DFT results

## CO2-I
the RPA on formation and cohesion (on r²SCAN's orbitals) results
formation energy in the random phase approximation: -1.39 eV/atom
E_coh (RPA): 5.39 eV/atom

## MnFeB (C2/m)
the RPA on formation and cohesion (on r²SCAN's orbitals) results
remark: from α-Mn
formation energy in the random phase approximation: -0.23 eV/atom

## Hf3Nb2Ge3 (P63/mcm)
the RPA on formation and cohesion (on r²SCAN's orbitals) results
formation energy in the random phase approximation: -0.69 eV/atom
E_coh (RPA): 6.26 eV/atom

## LaYC2 (Pmn21)
the RPA on formation and cohesion (on r²SCAN's orbitals) results
formation energy in the random phase approximation: -0.28 eV/atom

## BaTe (Cmcm)
the RPA on formation and cohesion (on r²SCAN's orbitals) results
formation energy in the random phase approximation: -1.98 eV/atom
E_coh (RPA): 3.99 eV/atom
experimental value: BaTe (Fm-3m): cohesive energy = 707 kJ/mol (heats of formation); BaTe (NaCl type (B1), Fm-3m): formation enthalpy = -266 kJ/mol, or -1.38 eV/atom (298 K)

## Al2CS (P-3m1)
the RPA on formation and cohesion (on r²SCAN's orbitals) results
formation energy in the random phase approximation: -0.82 eV/atom
E_coh (RPA): 4.89 eV/atom

## B2PS (P-3m1)
the RPA on formation and cohesion (on r²SCAN's orbitals) results
formation energy in the random phase approximation: -0.46 eV/atom
E_coh (RPA): 4.77 eV/atom

## InSb-I
the RPA on formation and cohesion (on r²SCAN's orbitals) results
formation energy in the random phase approximation: -0.16 eV/atom
E_coh (RPA): 2.76 eV/atom
experimental value: formation enthalpy = -7.44 kcal/mol (298 K), cohesive energy = 128 kcal/mol (zincblende)